First-principles data

- CsCd2Cl5 [Cmcm]: r2SCAN+rVV10 effective mass of electrons 0.48 m0
- WO3 [P212121]: r²SCAN effective mass of electrons 0.71 m0; vs experimental value: WO3 (P21/c): electron mass = 0.9 m_e (298 K, approximate value)
- C8H10N2O2 [P21]: r2SCAN+rVV10 effective mass of electrons 7.60 m0
- K2BaThSe4 [P2/m]: r2SCAN+rVV10 effective mass of electrons 0.79 m0